When an O vacancy near the interface of amorphous HfO2 on single-layer WS2 (a-HfO2 side, 2.2 Å from interface 2, site with 3 Hf nearest neighbors) is calculated with HSE06+D3(BJ) (remark: one site in one model; shallow levels aren't counted; a lower structure may be missing), the energetically favoured defect charge q throughout the energy gap of single-layer WS2 is 2 e.